formula & symmetry & case & theory & volume [Å³/atom] \\
\hline
GaAlNP & P3m1, no. 156 & +2% biaxial strain in the (0001) plane & DFT (PBEsol) & 15.5 \\